Crystal  Symmetry  Method  Formation energy [eV/atom]
WReNi2  Pmmn  r2SCAN meta-GGA  0.00